When the reaction La-O + H2 → La-H + H-O of one molecule with one La-O bond in La2Si2O7 with an amorphous structure (at one 2.36 Å bond picked for a low transition state and for a low product, with the attacked La bonded to 7 O, and the leaving O to 3 La at angles of 109° and 110° to the bond) is calculated with r2SCAN on r2SCAN+rVV10 geometries (remark: not checked against measurements; a learned potential made the glass; the search is unsure in glasses with a metal), the relative energy ΔE of the reactant complex (free gas + empty glass = 0) is 0.14 eV.
When the reaction Ga-O + NH3 → Ga-NH2 + H-O of one molecule with one Ga-O bond in amorphous Ga2O3 (at one 2.01 Å bond picked as typical, with the attacked Ga bonded to 6 O, and the leaving O to 3 Ga at angles of 112° and 136° to the bond) is calculated with r2SCAN on r2SCAN+rVV10 geometries (remark: not checked against measurements; a learned potential made the glass; other bonds change too; the search is unsure in glasses with a metal; includes a lasting rearrangement of the glass), the relative energy ΔE of the reactant complex (free gas + empty glass = 0) is 1.42 eV.
We ran rev-vdW-DF2 on r2SCAN+rVV10 geometries on the reaction Mg-O + NH3 → Mg-NH2 + H-O of one molecule with one Mg-O bond in amorphous CaMgSi2O6 (at one 1.97 Å bond picked for a low product, with the attacked Mg bonded to 4 O, and the leaving O to 1 Si and 2 Mg at angles of 112° and 125° to the bond) (remark: not checked against measurements; a learned potential made the glass; other bonds change too; the search is unsure in glasses with a metal) and found that its relative energy ΔE of the reactant complex (free gas + empty glass = 0) is -0.27 eV.
When the reaction Al-O + H2O → Al-OH + H-O of one molecule with one Al-O bond in LaAlO3 with an amorphous structure (at one 1.73 Å bond picked as typical, with the attacked Al bonded to 4 O, and the leaving O to 2 Al and 2 La at angles of 84°, 118° and 131° to the bond) is calculated with PBE0-D3(BJ) on r2SCAN+rVV10 geometries (remark: not checked against measurements; a learned potential made the glass; other bonds change too; the search is unsure in glasses with a metal), the relative energy ΔE of the reactant complex (free gas + empty glass = 0) is -0.38 eV.
We ran PBE0-D3(BJ) on r2SCAN+rVV10 geometries on the reaction C=C + NH3 → C(NH2)-CH of one molecule with one C=C bond in a-C:H with 36 at.% H (modeled as C96H54) (at one 1.36 Å bond picked for a low transition state, with the attacked C bonded to 3 C, and the double bond's other C to 3 C at angles of 117° and 124° to the bond) (remark: not checked against measurements; the glass is a bond-switching model) and found that its relative energy ΔE of the reactant complex (free gas + empty glass = 0) is 0.57 eV.
We ran PBE0-D3(BJ) on r2SCAN+rVV10 geometries on the reaction Zn-O + H2S → Zn-SH + H-O of one molecule with one Zn-O bond in InGaZnO4 with an amorphous structure (at one 2 Å bond picked for a low transition state, with the attacked Zn bonded to 4 O, and the leaving O to 1 Ga, 2 Zn and 1 In at angles of 111°, 120° and 122° to the bond) (remark: not checked against measurements; a learned potential made the glass; other bonds change too; the search is unsure in glasses with a metal) and found that its relative energy ΔE of the reactant complex (free gas + empty glass = 0) is 1.49 eV.
We ran rev-vdW-DF2 on r2SCAN+rVV10 geometries on the reaction Al-O + HCl → Al-Cl + H-O of one molecule with one Al-O bond in Al2SiO5 with an amorphous structure (at one 1.81 Å bond picked as typical, with the attacked Al bonded to 4 O, and the leaving O to 1 Si and 2 Al at angles of 112° and 122° to the bond) (remark: not checked against measurements; a learned potential made the glass; other bonds change too; the search is unsure in glasses with a metal) and found that its relative energy ΔE of the reactant complex (free gas + empty glass = 0) is -0.09 eV.
We ran rev-vdW-DF2 on r2SCAN+rVV10 geometries on the reaction P=O + HCl → P(Cl)-OH of one molecule with one P=O bond in B/P co-doped amorphous silica (3 B and 2 P per 14 Si, Si28B6P4O75 supercell) (at one 1.45 Å bond picked for a low transition state and for a low product, with the attacked P bonded to 4 O, and the double bond's O to 1 P) (remark: not checked against measurements; the glass is a bond-switching model) and found that its relative energy ΔE of the reactant complex (free gas + empty glass = 0) is -0.49 eV.